{"formula": "α-cristobalite SiO₂(101) slab terminated by 4.9 single Si–OH groups per nm² of surface", "case": "etch step (*O)2SiF2 + HCl(g) + NH3(g) → (*O)SiClF2 + *OH + NH3(g) (HCl breaking the Si-O back bond, with NH3 as the proton's relay; once the site has reacted with 1 HF), 1.63 nm² cell", "xc": "HSE06-D3(BJ)//r²SCAN+rVV10 with a CCSD(T) cluster correction", "remark": "not checked against measurements; a better way to the gas may need less", "E_des of the gaseous product [eV]": 0.66}
{"formula": "SiH3Cl adsorbed on Ru/Si-terminated CsCl-type RuSi(110) precovered with 7.2 Cl per nm²", "case": "0.97 nm² cell", "xc": "r²SCAN+rVV10//rev-vdW-DF2", "remark": "the same calculation in rev-vdW-DF2 missed its lab check on clean surfaces; the layer rearranges into a higher form than its reference, and a lower one may exist", "adsorption energy E_ads (negative = bound) [eV]": -0.92}
{"formula": "a-In–Ga–Zn–O with cation ratio In:Ga:Zn = 2:3:1", "case": "O atom (bonded to 2 In and 2 Zn; 3.74 Å from the defect) at an O vacancy with one H 2.5 Å away (charge -1; as H on metal; the missing O was bonded to 2 In, 1 Ga and 1 Zn; the metals nearest to the vacant site are In at 1.6 Å, Ga at 1.7 Å, Zn at 2.3 Å, In at 2.6 Å and In at 3.5 Å)", "xc": "HSE06 on r²SCAN geometries", "remark": "such values missed their lab check; a learned potential made the glass; metals trap two of the electrons, and in HSE06 such forms are almost never as stable as charge +1", "electric quadrupole coupling constant C_Q of the O-17 nucleus [MHz]": -2.07}
{"formula": "AlAs", "sg": "F4̄3m, No. 216", "case": "in shear on (001) along [100], other stresses relaxed", "xc": "RPBE", "remark": "not checked against measurements", "engineering shear strain γ_m corresponding to the stress maximum [%]": 31.5}